Computed values

wurtzite GaN doped with Mg on 6.25% of cation sites and charge-compensated by vacancies on 2.08% of the N sites, stress-free, one quasi-random Ga45Mg3N47 cell / r2SCAN+rVV10 / mean Born effective charge of Ga, ⊥ c: 2.59 e / mean Z*$_{33}$ of Ga (3 ∥ c): 2.76 e / mean Born effective charge of Mg, ⊥ c: 1.89 e / mean Z*$_{33}$ of Mg (3 ∥ c): 1.80 e / mean Born effective charge of N, ⊥ c: -2.60 e / mean Z*$_{33}$ of N (3 ∥ c): -2.76 e
polar orthorhombic (Pca21) ZrO2 with Ga on 12.5% of the cation sites and compensating vacancies on 3.12% of the O sites, (001) film at 0% biaxial strain, one quasi-random Zr28Ga4O62 cell / r2SCAN+rVV10 (remark: the polar phase is strongly distorted) / average dynamical charge of Ga, Born (transverse): 3.44 e / average dynamical charge of Zr, Born (transverse): 5.29 e / average dynamical charge of O, Born (transverse): -2.61 e